DFT results

| compound | symmetry | system | method | remark | result |
|---|---|---|---|---|---|
| Ti₄AsPS₄ | No. 10 | - | r2SCAN+rVV10 | doubtful: it includes the strain energy of another functional's geometry | alloy formation enthalpy from the R-3m parent compounds Ti₂PS₂ and Ti₂AsS₂ 2.496 meV atom⁻¹ |
| Tl2SeI4 | I4/mmm | - | DFT-HSE06 | - | theoretical electronic band gap 1.9 eV |
| OBr2 | I41/amd | - | rVV10 | - | theoretical electronic band gap 0.0 eV |
| FrTl₂NbS₄ | No. 121 | - | rev-vdW-DF2 | - | hole effective mass (harmonic mean over directions) 0.714 mₑ |
| Hf₃GeO₈ | No. 47 | - | rev-vdW-DF2 | - | lowest zone-centre optic mode frequency (negative when imaginary) 56.54 cm-1 |
| Mo3W2Al | P4/mmm | - | BEEF-vdW | - | DOS near E_F (about ±0.2 eV) 1.018 states/eV per atom |
| Ga₆PAs₂Sb₃ | No. 156 | - | r2SCAN+D4 | - | volume 25 Å3/atom |
| SrMn2NAs | Cmcm | on the lattice of CaMn2NAs | DFT-r2SCAN | - | lowest zone-centre optic mode frequency (negative when imaginary) 119.6 cm-1 |
| Ca4Cu3AuGa2 | Cm | +1% biaxial strain in the (001) plane | DFT-r2SCAN | - | DOS near E_F (about ±0.2 eV) 0.459 states/eV per atom; energy difference ΔE with respect to the unstrained lattice 1.538 meV atom⁻¹; mean in-plane normal stress in the tension-positive convention 1.149 GPa |
| Pt₂InF₈ | No. 12 | +3% biaxial strain in the (010) plane | DFT-PBEsol | - | DOS near E_F (about ±0.4 eV) 0.248 states/eV per atom |
| NbRh₃ | No. 221 | -3% biaxial strain in the (111) plane | HISS | - | theoretical electronic band gap 0.0 eV |
| HgCd₂STe₂ | No. 8 | - | PET-OMAD-S (machine-learned potential) | - | formation energy from the elements -0.3 eV atom⁻¹ |
| In₂AlP₂Sb | No. 8 | - | DFT-PBEsol | - | m_e* 0.06 mₑ |
| In₃Al₂P₄Sb | No. 44 | -0.8% uniaxial strain along [100] | DFT-PBEsol | - | lowest zone-centre optic mode frequency (negative when imaginary) 39.54 cm-1 |
| Cu₅Al | No. 189 | - | DFT-r2SCAN | - | cell length a 4.432 Å; c-axis length 4.177 Å; density ρ 8.055 g/cm³; average nearest-neighbor distance 2.554 Å |
| anti-rutile Ti₂N | - | +1.5% uniaxial strain along [110] | DFT-HSE06 | - | theoretical electronic band gap 0.0 eV |